[HSE06] (11-20)-oriented Rb2KAt3 surface in P-3m1, thickness t = 5.2 Å: electron affinity χ = 1.89 eV
[HSE06] (10-10)-oriented AlGeO3 surface in P-31m, thickness t = 8.4 Å: calculated bandgap energy = 4.59 eV
[rSCAN] Bi8Se5Cl in R3m, intermediate defect pair: calculated HOMO-LUMO energy gap ΔEHL = 0.000 eV
[MACE-MPA-0 (machine-learned potential)] Re4CrSi3 in I4/mcm: mean atomic volume = 13.0 Å^3/atom
[r2SCAN] Mg2Cu3P in P63/mmc: formation energy = -0.26 eV atom⁻¹
[PBEsol] CsHgFCl2 in P21/m, O substituting for F, 1 in 6 (remark: doubtful: two programs disagree under PBEsol): max. atomic spin moment ms = 0.645 μB
[MS-PBEl] Zr3TiSeTe7 in P3m1, neutral Se-on-Te antisite (Se_Te) (site 7 of 7), vs. pure elements, 36 atoms/cell (remark: doubtful: it includes the strain energy of another functional's geometry): defect formation enthalpy ΔHf = -0.42 eV
[r2SCAN] ZrCuGe in P4/nmm: N(E) within ~0.4 eV of EF = 0.372 states/eV per atom
[optB88-vdW] (110)-oriented IrRhZnAl surface in F-43m, thickness t = 10.5 Å: N(E) within ~0.2 eV of EF = 0.430 states/eV per atom
[PBEsol] Mg4IrPtAl2 in P-6m2, Ca substituting for Mg (next to 3 Al, 3 Ir, 4 Mg and 1 Pt), 1 in 16: N(E) within ~0.4 eV of EF = 0.433 states/eV per atom
[r2SCAN] CaSb in P-62m, neutral interstitial Ca (Ca_i), 36 atoms/cell (remark: doubtful: the cell's symmetry or starting geometry may have kept it from a lower structure): largest displacement of a host atom = 0.455 angstrom
[SG4] (001)-oriented Sc3Au2Ga4 surface in C2/m, thickness t = 7.3 Å: work function Φ = 4.02 eV
[HSE06] LaIrSb in P31m, neutral Sb vacancy, 27-atom cell: N(E) within ~0.4 eV of EF = 0.265 states/eV per atom
[MACE-MPA-0 (machine-learned potential)] InAl4As3Sb2 in Imm2: formation energy = -0.28 eV atom⁻¹
[HSE03] Sc3AgZn8 in P3m1: calculated bandgap energy = 0.00 eV
[PET-MAD-S 1.6 (machine-learned potential)] In3AlAs2Sb2 in P3m1 (remark: without LO-TO splitting): highest phonon wavenumber at q = 0 (without LO–TO splitting) = 356 cm-1
[PBEsol] (010)-oriented SrTeO4 surface in P2/c, thickness t = 18.1 Å: ionisation energy = 5.73 eV
[HSE06] Ru2CuAl3 in P4/mmm, neutral Al-on-Cu antisite, 24-atom cell: N(E) within ~0.4 eV of EF = 0.219 states/eV per atom
[r2SCAN] In4GaPSb4 in Cm: lattice parameter a = 14.88 angstrom, lattice parameter b = 4.483 angstrom, lattice constant c = 10.98 angstrom
[MACE-MPA-0 (machine-learned potential)] FeCo3 in Pm-3m (remark: doubtful: the cell and its end members may not have kept one structure): mixing energy relative to Fe and Co in the Fm-3m structure = -12.11 meV per atom
[r2SCAN] (100)-oriented PdTe5 surface in P2/m, thickness t = 20.3 Å: surface energy σ = 0.28 J m-2
[LDA] (100)-oriented AgPbSeF surface in P4/nmm, thickness t = 8.2 Å: ionisation energy = 5.14 eV
[N12] Nb2GaC MAX phase, Pt replacing Ga (Pt_Ga), sublattice concentration 1/8: N(E) within ~0.4 eV of EF = 0.415 states/eV per atom
[HSE06] (100)-oriented ordered Mg0.5Zn0.5O surface in Pna21, thickness t = 8.5 Å: ionisation energy = 6.59 eV
[r2SCAN] Si2Te3 in P-31m, two-dimensional (2D) nanosheet, 1 layer thick: N(E) within ~0.2 eV of EF = 0.428 states/eV per atom
[r2SCAN+SOC] ScNb2Rh9 in P4/mmm, neutral Nb-on-Rh antisite (Nb_Rh) (site 4 of 4), vs. pure elements, 48 atoms/cell (remark: doubtful: it includes the strain energy of another functional's geometry): defect formation enthalpy ΔHf = 0.47 eV
[GAM] eulytine (Bi4Si3O12), Co replacing Si (Co_Si), sublattice concentration 1/6: net spin magnetic moment per cell = 5 μB, max. atomic spin moment ms = 2.967 μB
[PBEsol] MgHfNi4 in F-43m, neutral Hf-on-Mg antisite (Hf_Mg), vs. pure elements, 24 atoms/cell: defect formation enthalpy ΔHf = -0.46 eV
[PET-OMat-S (machine-learned potential)] PtCo3Ge4 in Pm: formation energy = -0.28 eV atom⁻¹
[HSE06+D3] TaMoReSe6 in Cm, two-dimensional (2D) nanosheet, 3L: calculated bandgap energy = 1.27 eV
[BEEF-vdW] HfMoSb4 in Cm, As substituting for Sb (next to 3 Hf and 2 Mo), 1 in 32 (remark: doubtful: it includes the strain energy of another functional's geometry): energy of substitution = -0.20 eV
[HSE06] WCo2Al in P4/mmm: N(E) within ~0.4 eV of EF = 0.226 states/eV per atom